Simulation summary

With DFT-LDA, we obtain for BeZn3S4 in P-43m, cubic a volume per atom of 17.3 Å³ per atom.
With DFT-LDA, we obtain for Mg3Sc4Rh in P4/mmm, tetragonal (remark: doubtful) a net magnetic moment μ of 0.00 Bohr magnetons per atom.